First-principles data

We ran r²SCAN+rVV10 on hexafluorobutadiene adsorbed on Si(100)-(2×1), with one OH and one H on each dimer, and every OH on the same side of the row (intact molecule, surface coverage 0.85 nm^-2) (remark: not checked against measurements; at best metastable, as a reacted form is lower in r2SCAN+rVV10) and found that its binding energy to the surface (negative if bound) is -0.41 eV. When GeH4 on fluorinated monoclinic ZrO2(-111) with 18.0 F/nm² (intact molecule, surface coverage 0.75 nm^-2) is calculated with rev-vdW-DF2//r²SCAN+rVV10 (remark: not checked against measurements; the surface is metastable, as it has a lower form), the binding energy to the surface (negative if bound) is -0.23 eV. When SiH4 on a free-standing MoSe2 monolayer (intact molecule, surface coverage 0.66 nm^-2) is calculated with ωB97M-V//r²SCAN+rVV10 (remark: not checked against measurements), the binding energy to the surface (negative if bound) is -0.23 eV. When Ni(PF3)4 adsorbed on α-cristobalite SiO2(101) with 4.9 single silanols per nm² (coverage 0.61 per nm², intact) is calculated with ωB97M-V//r²SCAN+rVV10 (remark: the same calculation in r2SCAN+rVV10 missed its lab check), the binding energy to the surface (negative if bound) is -0.76 eV. We ran r²SCAN+rVV10//rev-vdW-DF2 on AlH(CH3)Br adsorbed on Al-terminated Al3Ta(110) (remark: the same calculation in rev-vdW-DF2 missed its lab check) and found that its ΔE_ads (negative for stable adsorption) is -2.26 eV and its formation energy w.r.t. Al(s) + HBr(g) + CH4(g) + H2(g) is -2.21 eV. We ran r²SCAN+rVV10 on PH3 adsorbed on Ru(0001), with a full layer of H in fcc hollows (coverage 0.99 per nm², intact) (remark: not checked against measurements) and found that its binding energy to the surface (negative if bound) is -0.64 eV. We ran vdW-DF2 on O adatom on clean Rh(111) (θ = 1.01 nm⁻²) (remark: the same calculation in r2SCAN+rVV10 missed its lab check) and found that its binding energy to the surface (negative if bound) is -4.76 eV and its binding energy relative to ½ O2 (negative = more stable than ½ O2) is -2.06 eV. We ran ωB97M-V//r²SCAN+rVV10 on Hf(OMe)4 adsorbed on hydroxylated monoclinic HfO2(-111), with 2.3 terminal OH and 2.3 bridging OH per nm² (intact molecule, surface coverage 0.76 nm^-2) (remark: not checked against measurements; counts from the monomer, though the vapour can be largely dimers; a bond of the surface opens) and found that its binding energy to the surface (negative if bound) is -4.38 eV.